Calculated properties

compound & space group & theory & remark & bulk over shear modulus & longitudinal sound speed [km/s] & transverse sound speed [km/s] & mean sound speed [km/s] & Debye temperature [K] & minimum lattice thermal conductivity [W/(m K)] \\
\hline
TiZr$_{3}$Mg & C2/m & r²SCAN & metallic, and in good metals electrons carry most of the heat & 2.09 & 5.03 & 2.72 & 3.04 & 323 & 0.74 \\